monoclinic P21/c ZrO2 co-doped with In (12.5%) and Nb (12.5%) on the cation sublattice, stress-free, Zr24In4Nb4O64 SQS supercell, one configuration by r²SCAN+rVV10 -> Bader charge of In (average) 2.03 e, Bader charge of Zr (average) 2.68 e, Bader charge of Nb (average) 2.88 e, Bader charge of O (average) -1.31 e
indium and tantalum co-doped tetragonal-phase Hf0.5Zr0.5O2 (P42/nmc), at 12.5% and 12.5% of cation sites, respectively, stress-free, Hf12Zr12In4Ta4O64 SQS supercell, one configuration by r²SCAN+rVV10 -> Bader charge of In (average) 2.02 e, Bader charge of Hf (average) 2.74 e, Bader charge of Zr (average) 2.69 e, Bader charge of Ta (average) 3.02 e, Bader charge of O (average) -1.33 e
B1-phase ZnO with In occupying 4.17% of the cation sites and 2.08% of the cation sites vacant for charge compensation, stress-free, Zn45In2O48 SQS supercell, one configuration by r²SCAN+rVV10 -> Bader charge of In (average) 1.93 e, Bader charge of Zn (average) 1.34 e, Bader charge of O (average) -1.33 e
polar orthorhombic (Pca21) HfO2 with In on 6.25% of the cation sites and compensating vacancies on 1.56% of the O sites, (001) film at 0% biaxial strain, one quasi-random Hf30In2O63 cell by r²SCAN+rVV10 -> Bader charge of In (average) 2.01 e, Bader charge of Hf (average) 2.73 e, Bader charge of O (average) -1.36 e
ZrO2 + 12.5 at.% In + 12.5 at.% Ta (cation basis), orthorhombic Pbca, antipolar, stress-free, Zr24In4Ta4O64 SQS supercell, one configuration by r²SCAN+rVV10 -> Bader charge of In (average) 2.03 e, Bader charge of Zr (average) 2.69 e, Bader charge of Ta (average) 3.04 e, Bader charge of O (average) -1.33 e
polar orthorhombic (Pca21) ZrO2 with In on 6.25% of the cation sites and compensating vacancies on 1.56% of the O sites, (111) film at 0% biaxial strain, one quasi-random Zr30In2O63 cell by r²SCAN+rVV10 -> Bader charge of In (average) 2.00 e, Bader charge of Zr (average) 2.69 e, Bader charge of O (average) -1.34 e
monoclinic (P21/c) Hf0.5Zr0.5O2 with In on 3.12% of the cation sites and Ta on 3.12% of the cation sites, stress-free, one quasi-random Hf15Zr15InTaO64 cell by r²SCAN+rVV10 -> Bader charge of In (average) 2.04 e, Bader charge of Hf (average) 2.72 e, Bader charge of Zr (average) 2.68 e, Bader charge of Ta (average) 3.04 e, Bader charge of O (average) -1.35 e
amorphous In–Ga mixed oxide, In:Ga = 2:1 in at.% by DFT (r2SCAN) (remark: a learned potential made the glass) -> average Bader charge on In atoms 1.95 e, average Bader charge on Ga atoms 1.95 e, average Bader charge on O atoms -1.30 e
amorphous In-Ga-Zn oxide (In:Ga:Zn = 4:1:1) by DFT (r2SCAN) (remark: a learned potential made the glass) -> average Bader charge on In atoms 1.94 e, average Bader charge on Ga atoms 1.94 e, average Bader charge on Zn atoms 1.31 e, average Bader charge on O atoms -1.29 e
amorphous In-Zn oxide (In:Zn = 1:2) by DFT (r2SCAN) (remark: a learned potential made the glass) -> average Bader charge on In atoms 1.92 e, average Bader charge on Zn atoms 1.29 e, average Bader charge on O atoms -1.28 e
amorphous indium tin zinc oxide with In:Sn:Zn = 1:1:1 by DFT (r2SCAN) (remark: a learned potential made the glass; not checked against measurements) -> average Bader charge on In atoms 1.95 e, average Bader charge on Sn atoms 2.54 e, average Bader charge on Zn atoms 1.32 e, average Bader charge on O atoms -1.29 e
HfO2 + 6.25 at.% In + 6.25 at.% Nb (cation basis), orthorhombic Pbca, antipolar, stress-free, Hf28In2Nb2O64 SQS supercell, one configuration by r²SCAN+rVV10 -> Bader charge of In (average) 2.04 e, Bader charge of Hf (average) 2.73 e, Bader charge of Nb (average) 2.89 e, Bader charge of O (average) -1.35 e